First-principles data

At the r²SCAN level, HgBeS2 (space group I-42d) shows a m*$_{DOS}$,e of 0.25 m₀, a hole density-of-states effective mass of 1.01 m₀, a smallest vertical gap to the next band up among states near the conduction band edge of 0.78 eV, a m*$_e$ along the lightest axis of 0.24 m₀, an electron effective mass in the heaviest direction of 0.32 m₀ and an energy of the lowest opposite-spin conduction state above the conduction band minimum of 0.00 eV.

At the HSE06 with spin-orbit coupling where it matters, averaged at 300 K, over all directions level, Tl$_2$CdSnTe$_4$ (space group I-42m, #121) shows a direction-averaged hole mass from HSE06 of 0.40 m₀.

At the r²SCAN level, the N$_\text{i}$ defect in rock salt InP (space group Fm-3m, #225) shows a relaxation volume of one N interstitial of 10.8 Å³ and a M$_{tot}$(host cell + one N atom) − M$_{tot}$(host cell) of 0.00 μB.

According to r²SCAN, the Be$_\text{i}$ defect in Zr$_4$SiN$_2$ (space group Cmcm, #63) has a binding energy for single-Be insertion of -3.16 eV, a relaxation volume of one Be interstitial of 9.7 Å³ and a M$_{tot}$(host cell + one Be atom) − M$_{tot}$(host cell) of 0.00 μB.